Computed values

compound  symmetry  case  theory  surface energy [J/m²]
tetragonal Nb1 Zn1 Zr2(001) slab  P4/mmm, no. 123  terminated by a half layer of Zn, with Zr beneath  r2SCAN  1.63
trigonal Ca1 N2 Zn2(10-11) slab  P-3m1, no. 164  Zn-terminated, with N beneath  r2SCAN  0.94
6H-Ba3FeIr2O9(0001) slab  -  terminated by a half layer of Fe, with 3 O beneath  r2SCAN  1.17
triclinic BiNbO4(001) slab  -  O-terminated, with Bi beneath  r2SCAN  0.63
L21 Ni2HfAl(110) slab  -  Ni2HfAl-terminated, with Ni2HfAl beneath  r2SCAN  1.90
cubic Po1 Yb1(100) slab  Fm-3m, no. 225  Po1 Yb1-terminated, with Po1 Yb1 beneath  r2SCAN+rVV10  0.50
orthorhombic B2 Ni2 Sr1(110) slab  Cmcm, no. 63  SrNi2-terminated, with 2 B beneath  r2SCAN  1.87
Ag2MgSnS4  I-4  (110) surface, ending in half a plane of AgMg over S  r2SCAN  0.55
NaY(PO4)F  C2/m  (110) surface, ending in F over O  r2SCAN  0.85
monoclinic CuC4N2H4Cl2(100) slab  C2/m, no. 12  terminated by 2 H, with Cl beneath  r2SCAN+rVV10  0.18
tetragonal Ba1 Mg2 Pt2(001) slab  I4/mmm, no. 139  terminated by a half layer of Ba, with Pt beneath  r2SCAN  1.03
trirutile LiNbWO6(100) slab  -  terminated by 3 O, with LiNbW beneath  r2SCAN  0.86
cubic Mg2 N1 Sc6(110) slab  Fm-3m, no. 225  terminated by 2 Sc, with Sc2Mg2N beneath  r2SCAN  1.50
monoclinic Ca1 Ga4(001) slab  C2/m, no. 12  terminated by a half layer of Ca, with Ga beneath  r2SCAN  0.94
CuMnTe4  P2/m  (10-1) surface, ending in half a plane of Cu over Te  r2SCAN+rVV10  0.50
tetragonal C1 N2 O1 Y4(100) slab  I4/mmm, no. 139  C1 N2 O1 Y4-terminated, with C1 N2 O1 Y4 beneath  r2SCAN  1.10
monoclinic Mn1 P1 S3(001) slab  C2/m, no. 12  terminated by 3 S, with P beneath  r2SCAN+rVV10  0.14
y-Y2Si2O7(001) slab  -  terminated by a half layer of Y, with O and 2 O beneath  r2SCAN  1.59
double perovskite Ba2NiOsO6(100) slab  -  terminated by a half layer of Ba2O2, with NiOsO4 beneath  r2SCAN  1.22
CaSn3  Pm-3m  (111) surface, ending in CaSn3 over CaSn3  r2SCAN  0.48
orthorhombic Bi1 Mo1 O4(100) slab  Cmcm, no. 63  Bi1 Mo1 O4-terminated, with Bi1 Mo1 O4 beneath  r2SCAN  0.85
monoclinic C12H8Ca2O6(011) slab  P21/c, no. 14  terminated by O (out of HO), with H, H (out of HO) and O beneath  r2SCAN+rVV10  0.46
monoclinic O5 S1 Ti1(010) slab  C2/c, no. 15  terminated by 2 O, with 2 O and Ti beneath  r2SCAN  0.58
monoclinic C4H6ClCuN10(100) slab  P2/c, no. 13  H-terminated, with N beneath  r2SCAN+rVV10  0.10